Computed values

| crystal | symmetry | case | theory | remark | result |
|---|---|---|---|---|---|
| Mg-Cu-Al compound Mg14CuAl | P-6m2, no. 187 | neutral missing magnesium atom (next to 2 Al and 10 Mg), 48-atom supercell | DFT-r2SCAN | - | density of states within about 0.4 eV of the Fermi level 0.335 states/eV per atom |
| Sc-Pt-In compound ScPt6In | P4/mmm, no. 123 | cadmium-for-indium substitution, substitution level 1/4 | HSEsol | - | density of states within about 0.4 eV of the Fermi level 0.505 states/eV per atom |
| lanthanum silver copper arsenide La2AgCu3As4 | P-4m2, no. 115 | neutral oxygen interstitial, 30-atom supercell | DFT-r2SCAN | - | density of states within about 0.4 eV of the Fermi level 0.193 states/eV per atom |
| Ti-Mo-Al compound Ti3MoAl2 | P-3m1, no. 164 | - | BEEF-vdW | - | density of states within about 0.4 eV of the Fermi level 0.603 states/eV per atom |
| Cr4ZnGaS8 | I-4m2 | neutral Zn interstitial, 28-atom cell | DFT-r2SCAN | - | density of states within about 0.4 eV of the Fermi level 0.296 states/eV per atom; spin polarisation near the Fermi level 51.84 %; net spin moment of the cell 25.16 μB; largest spin moment on one atom 3.190 μB |
| titanium tungsten carbide Ti2WC2 | R3m, no. 160 | molybdenum-for-tungsten substitution, Mo doping level: 25% | MS-PBEl | - | density of states within about 0.4 eV of the Fermi level 0.325 states/eV per atom |
| hafnium zirconium nickel germanide HfZrNi2Ge4 | P4mm, no. 99 | platinum-for-nickel substitution, substitution level 1/8 | DFT (LDA) | - | density of states within about 0.4 eV of the Fermi level 0.611 states/eV per atom |
| hafnium zirconium nitride HfZr5N6 | P-6m2, no. 187 | - | BEEF-vdW | - | density of states within about 0.4 eV of the Fermi level 0.264 states/eV per atom |
| CoGe2IrMn2Ti2 | P-4m2, no. 115 | gold-for-cobalt substitution, substitution level 1/4 | BEEF-vdW | - | density of states within about 0.4 eV of the Fermi level 0.399 states/eV per atom; spin polarisation near the Fermi level 25.49 %; net spin moment of the cell 2.007 μB; largest spin moment on one atom 0.568 μB |
| Ti-Mo-Ni compound Ti3MoNi2 | P4/mmm, no. 123 | neutral titanium-on-nickel antisite defect, 24-atom supercell | DFT-PBEsol | - | density of states within about 0.4 eV of the Fermi level 1.115 states/eV per atom |
| hafnium platinum selenide Hf3PtSe8 | P-3m1, no. 164 | neutral platinum-on-selenium antisite defect (site 4 of 4), 48-atom supercell | rVV10 | doubtful: the result may have an error that comes from the set-up or the analysis | density of states within about 0.4 eV of the Fermi level 0.135 states/eV per atom |
| beta-Mn-type Al2CMo3 | - | manganese-for-molybdenum substitution, substitution level 1/12 | DFT-HSE06 | doubtful: the cell isn't fully relaxed | density of states within about 0.4 eV of the Fermi level 0.393 states/eV per atom; spin polarisation near the Fermi level 2.03 %; net spin moment of the cell 4.192 μB; largest spin moment on one atom 3.652 μB |
| Ti-Nb-Mo compound Ti2NbMo5 | I4/mmm, no. 139 | neutral niobium-on-molybdenum antisite defect (next to 8 Mo), 32-atom supercell | HSE03 | - | density of states within about 0.4 eV of the Fermi level 0.949 states/eV per atom |
| Ca-Mg-Al compound CaMgAl4 | F-43m, no. 216 | cadmium-for-aluminum substitution, Cd doping level: 3.12% | OFR2 | - | density of states within about 0.4 eV of the Fermi level 0.495 states/eV per atom |
| Ba2Rh3PdSb4 | C222 | As substituting for Sb (site 2 of 3), 1 in 12 | DFT-HSE06 | - | density of states within about 0.4 eV of the Fermi level 0.443 states/eV per atom |
| Y5Zn2Bi | I4/mcm | Pd substituting for Zn, 1 in 8 | r2SCAN+SOC | - | density of states within about 0.4 eV of the Fermi level 0.778 states/eV per atom |